DFT results

r2SCAN+rVV10 gives a substitutional iron impurity at the cadmium site (FeCd) in cadmoselite (CdSe) a distance from the Fe atom to its nearest neighbour, Se (charge 0) of 2.47 Å and a displacement of the Fe atom from the lattice site (charge 0) of 0.02 Å.
r2SCAN+rVV10 predicts that a substitutional iron impurity at the tungsten site (FeW) in 2H-WSe2 [#194] (remark: this charge state isn't settled) has a distance from the Fe atom to its nearest neighbour, Se (charge 0) of 2.41 Å and a displacement of the Fe atom from the lattice site (charge 0) of 0.12 Å.